Calculated properties

According to r²SCAN, Pt$_{5}$SbP (space group #123) has a volumetric mass density of 16.55 g/cm3, an energy above the lowest-energy combination of other phases of 106 meV/atom, a cohesive energy (E$_{coh}$) of 5.17 eV atom⁻¹ and a N(E$_{F}$) of 0.62 per eV per atom. At the r²SCAN level, nickel disilicide (space group #58) shows a formation energy of -0.16 eV atom⁻¹. Experiment gives NiSi2 (Fm-3m) a formation enthalpy of -87.7 kJ/mol. According to r2SCAN+rVV10, MgAl2Se4 (space group R-3m) has a cell volume per atom of 21.2 Å^3/atom. According to r2SCAN+rVV10, the (210) surface of CsRbPtGe (space group #11) has a work function φ of 2.08 eV.